Calculated properties

With ωB97M-V//PBE0-D3(BJ), we obtain for gaseous Ni(Me-amd)2 (Me-amd: N,N'-dimethylacetamidinate) an energy of the triplet relative to the singlet of 23.8 kJ/mol.
With RPBE ΔSCF on r2SCAN+rVV10 geometries, we obtain for a surface Ru atom (bonded to 6 Al and 4 Ru, and to I of the adsorbate; 0.1 Å above the adsorbate-free surface's top heavy atom; one of 5 alike) beside reacted SiI4 (split into ISi (on Ru) and 3 × I (on Ru)) on RuAl(110) (clean surface) (surface coverage 1.00 nm⁻²) (remark: its lab check passed, but had no case like this; other products may be lower) a Ru 3d5/2 binding energy shift relative to the substrate peak of 0.07 eV.